Simulation summary

Crystal, Symmetry, Theory, DOS near EF (about ±0.4 eV) [states/eV per atom]
TaWS2Se2, P3m1, r2SCAN+D3(BJ), 0.347